Task: estimate the DFT-PBEsol result for cinnabar-type HgTe.
Answer: lattice parameter along the a axis 4.517 angstrom, lattice parameter c 10.17 angstrom, density 9.104 g/cm^3 and average nearest-neighbour interatomic distance 2.743 angstrom
Measurements on HgTe (F-43m) find a density of 8.081 g/cm³ (single crystal, 290 K).

Task: estimate the SevenNet-0 (machine-learned potential) result for W₈CoPtSi₂ (space group No. 89).
Answer: stiffness matrix element C44 65.80 GPa

Q: What does DFT-PBEsol give for Pb₄SnSe₅ (space group No. 166) (biaxially strained by +0.5% in the (0001) plane)?
A: The lattice parameter along the a axis is 4.314 angstrom, the lattice parameter c is 52.33 angstrom, the density is 7.928 g/cm^3, the average nearest-neighbour interatomic distance is 3.034 angstrom, the shortest Se–X distance (X in the first shell) is 2.994 angstrom and the maximum first-shell Se–neighbour separation r_max is 3.057 angstrom.

Q: What does WC give for RbKS₃ (space group No. 36) (-3% strain applied along the [001] axis)?
A: The calculated Eg (direct) is 1.397 eV.